Calculated properties

DFT (r2SCAN) predicts that AlTiTaO6 [P42nm, no. 102] has a formation energy of -3.2 eV/atom. r2SCAN+rVV10 predicts that a (100)-oriented PbSn3O8 surface [Immm, no. 71] has a surface energy of 1.3 J/m2. G₀W₀@r2SCAN gives Pt2Au4Ga [I4/mmm, no. 139] a lifetime of electrons at 2 eV by G0W0 of 18.0 fs, an inelastic mean free path of electrons at 2 eV by G0W0 of 21.1 nm, an inelastic mean free path of electrons at 5 eV by G0W0 of 3.7 nm, a lifetime of holes at 2 eV by G0W0 of 13.5 fs and an inelastic mean free path of holes at 2 eV by G0W0 of 3.5 nm. r2SCAN, from the optical spectrum gives AlHf7N8 [P3m1, no. 156] a plasma energy of the free electrons of 5.24 eV. r2SCAN+rVV10 predicts that PtSnS [Pca21, no. 29] has a calculated band gap of 0.8 eV. DFT (r2SCAN) gives K4Ni3Si12P8 [Pm-3n] a shear modulus of 58 GPa and a Young's modulus of 141 GPa. r2SCAN+rVV10 predicts that NaTlCl2 [R-3m, no. 166] has a calculated band gap of 3.2 eV. DFT (r2SCAN) gives Be4SiC3 [P-4m2] a calculated band gap of 0.8 eV.